Simulation summary

| Crystal | Symmetry | Case | Theory | Result |
|---|---|---|---|---|
| Na3Cd2 | P4/mmm | at 2 GPa | SCAN | density of states within about 0.2 eV of the Fermi energy 0.404 states/eV per atom |
| Zr5CN4 | R-3m | - | DFT (PBEsol) | density of states within about 0.2 eV of the Fermi energy 0.325 states/eV per atom |
| TiWC | P3m1 | +1% biaxial strain in the (10-10) plane | DFT (r2SCAN) | density of states within about 0.2 eV of the Fermi energy 0.232 states/eV per atom; mean carrier speed at the Fermi energy 2.366 10⁵ m/s; strain energy Es 3.569 meV/atom; average in-plane stress (tensile positive) 4.689 GPa |
| PdNi3Si4 | Pm, monoclinic | - | DFT (r2SCAN) | density of states within about 0.2 eV of the Fermi energy 0.260 states/eV per atom |